Computed values

- gaseous W(OMe)3, name: trimethoxotungsten: G0W0@ωB97X-D3(BJ)//ωB97X-D3(BJ) (remark: not checked against measurements) binding energy of occupied level 13 (counted from the highest, with levels of like energy grouped) 15.9 eV, binding energy of occupied level 14 (counted from the highest, with levels of like energy grouped) 15.9 eV, binding energy of occupied level 15 (counted from the highest, with levels of like energy grouped) 16.1 eV, binding energy of occupied level 16 (counted from the highest, with levels of like energy grouped) 17.0 eV, binding energy of occupied level 17 (counted from the highest, with levels of like energy grouped) 21.7 eV, binding energy of occupied level 18 (counted from the highest, with levels of like energy grouped) 22.3 eV
- gaseous ZrCl(OH)2, name: chlorodihydroxozirconium: G0W0@ωB97X-D3(BJ)//ωB97X-D3(BJ) (remark: not checked against measurements) binding energy of occupied level 13 (counted from the highest, with levels of like energy grouped) 37.8 eV
- gaseous Ti(tBu)(OMe)3, name: (tert-butyl)trimethoxotitanium: G0W0@ωB97X-D3(BJ)//ωB97X-D3(BJ) (remark: not checked against measurements) binding energy of occupied level 13 (counted from the highest, with levels of like energy grouped) 15.4 eV, binding energy of occupied level 14 (counted from the highest, with levels of like energy grouped) 15.4 eV, binding energy of occupied level 15 (counted from the highest, with levels of like energy grouped) 15.6 eV, binding energy of occupied level 16 (counted from the highest, with levels of like energy grouped) 17.4 eV, binding energy of occupied level 17 (counted from the highest, with levels of like energy grouped) 21.8 eV, binding energy of occupied level 18 (counted from the highest, with levels of like energy grouped) 21.9 eV
- gaseous Sc(SMe)3, name: tris(methanethiolato)scandium: G0W0@ωB97X-D3(BJ)//ωB97X-D3(BJ) (remark: not checked against measurements) binding energy of occupied level 13 (counted from the highest, with levels of like energy grouped) 24.5 eV, binding energy of occupied level 14 (counted from the highest, with levels of like energy grouped) 38.8 eV
- gaseous HfCl4(NH3), name: amminetetrachlorohafnium: G0W0@ωB97X-D3(BJ)//ωB97X-D3(BJ) (remark: not checked against measurements) binding energy of occupied level 13 (counted from the highest, with levels of like energy grouped) 29.8 eV
- gaseous SePhCl, name: chloro(phenyl)selenium: G0W0@ωB97X-D3(BJ)//ωB97X-D3(BJ) binding energy of occupied level 13 (counted from the highest, with levels of like energy grouped) 17.5 eV, binding energy of occupied level 14 (counted from the highest, with levels of like energy grouped) 19.4 eV
- gaseous Hf(NHMe)4, name: tetrakis(methylamido)hafnium: G0W0@ωB97X-D3(BJ)//ωB97X-D3(BJ) (remark: not checked against measurements) binding energy of occupied level 13 (counted from the highest, with levels of like energy grouped) 26.1 eV, binding energy of occupied level 14 (counted from the highest, with levels of like energy grouped) 39.3 eV
- gaseous ReO2, name: rhenium dioxide: G0W0@ωB97X-D3(BJ)//ωB97X-D3(BJ) (remark: not checked against measurements) binding energy of occupied level 13 (counted from the highest, with levels of like energy grouped) 29.7 eV
- gaseous WO2(OiPr)2, name: diisopropoxodioxotungsten: G0W0@ωB97X-D3(BJ)//ωB97X-D3(BJ) (remark: not checked against measurements) binding energy of occupied level 13 (counted from the highest, with levels of like energy grouped) 15.4 eV, binding energy of occupied level 14 (counted from the highest, with levels of like energy grouped) 16.1 eV, binding energy of occupied level 15 (counted from the highest, with levels of like energy grouped) 16.9 eV, binding energy of occupied level 16 (counted from the highest, with levels of like energy grouped) 20.0 eV, binding energy of occupied level 17 (counted from the highest, with levels of like energy grouped) 22.9 eV, binding energy of occupied level 18 (counted from the highest, with levels of like energy grouped) 24.9 eV
- gaseous SiH2(OiPr), name: dihydrido(isopropoxo)silicon: G0W0@ωB97X-D3(BJ)//ωB97X-D3(BJ) (remark: not checked against measurements) binding energy of occupied level 13 (counted from the highest, with levels of like energy grouped) 15.7 eV, binding energy of occupied level 14 (counted from the highest, with levels of like energy grouped) 15.9 eV, binding energy of occupied level 15 (counted from the highest, with levels of like energy grouped) 16.0 eV, binding energy of occupied level 16 (counted from the highest, with levels of like energy grouped) 18.1 eV, binding energy of occupied level 17 (counted from the highest, with levels of like energy grouped) 19.9 eV, binding energy of occupied level 18 (counted from the highest, with levels of like energy grouped) 19.9 eV
- gaseous FeCp(CO)2, name: dicarbonyl(cyclopentadienyl)iron: G0W0@ωB97X-D3(BJ)//ωB97X-D3(BJ) (remark: not checked against measurements) binding energy of occupied level 13 (counted from the highest, with levels of like energy grouped) 14.3 eV, binding energy of occupied level 14 (counted from the highest, with levels of like energy grouped) 14.5 eV, binding energy of occupied level 15 (counted from the highest, with levels of like energy grouped) 14.5 eV, binding energy of occupied level 16 (counted from the highest, with levels of like energy grouped) 15.3 eV, binding energy of occupied level 17 (counted from the highest, with levels of like energy grouped) 15.7 eV, binding energy of occupied level 18 (counted from the highest, with levels of like energy grouped) 17.9 eV
- gaseous Rh(C4H6), name: (butadiene)rhodium: G0W0@ωB97X-D3(BJ)//ωB97X-D3(BJ) (remark: not checked against measurements) binding energy of occupied level 13 (counted from the highest, with levels of like energy grouped) 14.9 eV, binding energy of occupied level 14 (counted from the highest, with levels of like energy grouped) 16.8 eV, binding energy of occupied level 15 (counted from the highest, with levels of like energy grouped) 17.7 eV, binding energy of occupied level 16 (counted from the highest, with levels of like energy grouped) 20.4 eV, binding energy of occupied level 17 (counted from the highest, with levels of like energy grouped) 23.0 eV, binding energy of occupied level 18 (counted from the highest, with levels of like energy grouped) 25.5 eV
- gaseous Si(OtBu), name: (tert-butoxo)silicon: G0W0@ωB97X-D3(BJ)//ωB97X-D3(BJ) (remark: not checked against measurements) binding energy of occupied level 13 (counted from the highest, with levels of like energy grouped) 16.8 eV, binding energy of occupied level 14 (counted from the highest, with levels of like energy grouped) 19.4 eV, binding energy of occupied level 15 (counted from the highest, with levels of like energy grouped) 22.8 eV, binding energy of occupied level 16 (counted from the highest, with levels of like energy grouped) 25.4 eV, binding energy of occupied level 17 (counted from the highest, with levels of like energy grouped) 30.9 eV
- gaseous TaF4(NCO), name: tetrafluoro(isocyanato)tantalum: G0W0@ωB97X-D3(BJ)//ωB97X-D3(BJ) (remark: not checked against measurements) binding energy of occupied level 13 (counted from the highest, with levels of like energy grouped) 19.3 eV, binding energy of occupied level 14 (counted from the highest, with levels of like energy grouped) 29.8 eV, binding energy of occupied level 15 (counted from the highest, with levels of like energy grouped) 35.3 eV, binding energy of occupied level 16 (counted from the highest, with levels of like energy grouped) 36.0 eV, binding energy of occupied level 17 (counted from the highest, with levels of like energy grouped) 37.0 eV
- gaseous HfCl2(OtBu), name: (tert-butoxo)dichlorohafnium: G0W0@ωB97X-D3(BJ)//ωB97X-D3(BJ) (remark: not checked against measurements) binding energy of occupied level 13 (counted from the highest, with levels of like energy grouped) 19.0 eV, binding energy of occupied level 14 (counted from the highest, with levels of like energy grouped) 22.9 eV, binding energy of occupied level 15 (counted from the highest, with levels of like energy grouped) 24.2 eV, binding energy of occupied level 16 (counted from the highest, with levels of like energy grouped) 24.7 eV, binding energy of occupied level 17 (counted from the highest, with levels of like energy grouped) 24.9 eV, binding energy of occupied level 18 (counted from the highest, with levels of like energy grouped) 30.6 eV
- gaseous MoO2Br, name: bromodioxomolybdenum: G0W0@ωB97X-D3(BJ)//ωB97X-D3(BJ) (remark: not checked against measurements) binding energy of occupied level 13 (counted from the highest, with levels of like energy grouped) 28.7 eV
- gaseous Zr(SiMe3)(OMe)3, name: trimethoxo(trimethylsilyl)zirconium: G0W0@ωB97X-D3(BJ)//ωB97X-D3(BJ) (remark: not checked against measurements) binding energy of occupied level 13 (counted from the highest, with levels of like energy grouped) 21.4 eV, binding energy of occupied level 14 (counted from the highest, with levels of like energy grouped) 21.8 eV, binding energy of occupied level 15 (counted from the highest, with levels of like energy grouped) 22.2 eV, binding energy of occupied level 16 (counted from the highest, with levels of like energy grouped) 29.9 eV, binding energy of occupied level 17 (counted from the highest, with levels of like energy grouped) 36.2 eV, binding energy of occupied level 18 (counted from the highest, with levels of like energy grouped) 37.0 eV
- gaseous V(NMe2)4, name: tetrakis(dimethylamido)vanadium: G0W0@ωB97X-D3(BJ)//ωB97X-D3(BJ) (remark: not checked against measurements) binding energy of occupied level 13 (counted from the highest, with levels of like energy grouped) 15.3 eV, binding energy of occupied level 14 (counted from the highest, with levels of like energy grouped) 15.3 eV, binding energy of occupied level 15 (counted from the highest, with levels of like energy grouped) 15.9 eV, binding energy of occupied level 16 (counted from the highest, with levels of like energy grouped) 19.5 eV, binding energy of occupied level 17 (counted from the highest, with levels of like energy grouped) 22.5 eV, binding energy of occupied level 18 (counted from the highest, with levels of like energy grouped) 26.8 eV
- gaseous RhCp(CO)(OH2), name: aqua(carbonyl)(cyclopentadienyl)rhodium: G0W0@ωB97X-D3(BJ)//ωB97X-D3(BJ) (remark: not checked against measurements) binding energy of occupied level 13 (counted from the highest, with levels of like energy grouped) 16.3 eV, binding energy of occupied level 14 (counted from the highest, with levels of like energy grouped) 17.4 eV, binding energy of occupied level 15 (counted from the highest, with levels of like energy grouped) 17.8 eV, binding energy of occupied level 16 (counted from the highest, with levels of like energy grouped) 17.8 eV, binding energy of occupied level 17 (counted from the highest, with levels of like energy grouped) 17.9 eV, binding energy of occupied level 18 (counted from the highest, with levels of like energy grouped) 20.0 eV
- gaseous IrCl(NH2), name: amidochloroiridium: G0W0@ωB97X-D3(BJ)//ωB97X-D3(BJ) (remark: not checked against measurements; a ground state's spin is unsure) binding energy of occupied level 13 (counted from the highest, with levels of like energy grouped) 16.2 eV, binding energy of occupied level 14 (counted from the highest, with levels of like energy grouped) 17.7 eV, binding energy of occupied level 15 (counted from the highest, with levels of like energy grouped) 24.3 eV, binding energy of occupied level 16 (counted from the highest, with levels of like energy grouped) 27.5 eV
- gaseous Se(CF3), name: (trifluoromethyl)selenium: G0W0@ωB97X-D3(BJ)//ωB97X-D3(BJ) (remark: not checked against measurements) binding energy of occupied level 13 (counted from the highest, with levels of like energy grouped) 22.9 eV, binding energy of occupied level 14 (counted from the highest, with levels of like energy grouped) 24.5 eV, binding energy of occupied level 15 (counted from the highest, with levels of like energy grouped) 24.8 eV, binding energy of occupied level 16 (counted from the highest, with levels of like energy grouped) 38.5 eV, binding energy of occupied level 18 (counted from the highest, with levels of like energy grouped) 41.3 eV
- gaseous BCl3(py), name: trichloro(pyridine)boron: G0W0@ωB97X-D3(BJ)//ωB97X-D3(BJ) binding energy of occupied level 13 (counted from the highest, with levels of like energy grouped) 17.2 eV, binding energy of occupied level 14 (counted from the highest, with levels of like energy grouped) 17.7 eV, binding energy of occupied level 15 (counted from the highest, with levels of like energy grouped) 17.8 eV, binding energy of occupied level 16 (counted from the highest, with levels of like energy grouped) 19.6 eV
- gaseous n-C4F9, name: nonafluorobutyl radical: G0W0@ωB97X-D3(BJ)//ωB97X-D3(BJ) (remark: not checked against measurements) binding energy of occupied level 13 (counted from the highest, with levels of like energy grouped) 19.8 eV, binding energy of occupied level 14 (counted from the highest, with levels of like energy grouped) 20.4 eV, binding energy of occupied level 15 (counted from the highest, with levels of like energy grouped) 20.8 eV, binding energy of occupied level 16 (counted from the highest, with levels of like energy grouped) 21.5 eV, binding energy of occupied level 17 (counted from the highest, with levels of like energy grouped) 21.7 eV, binding energy of occupied level 18 (counted from the highest, with levels of like energy grouped) 22.9 eV
- gaseous Ti(OtBu)2, name: bis(tert-butoxo)titanium: G0W0@ωB97X-D3(BJ)//ωB97X-D3(BJ) (remark: not checked against measurements) binding energy of occupied level 13 (counted from the highest, with levels of like energy grouped) 17.9 eV, binding energy of occupied level 14 (counted from the highest, with levels of like energy grouped) 18.4 eV, binding energy of occupied level 15 (counted from the highest, with levels of like energy grouped) 22.3 eV, binding energy of occupied level 16 (counted from the highest, with levels of like energy grouped) 24.5 eV, binding energy of occupied level 17 (counted from the highest, with levels of like energy grouped) 29.6 eV